First-principles data

With r2SCAN, we obtain for CoPd6Zn5 in Immm a formation energy of -0.5 eV/atom.

Calculations on NiTi3Te6 in R-3 with HSE06 yield a sizes of the largest moments within atomic spheres (Ni) of 1.22 μB and a sizes of the largest moments within atomic spheres (Ti) of 0.78 μB.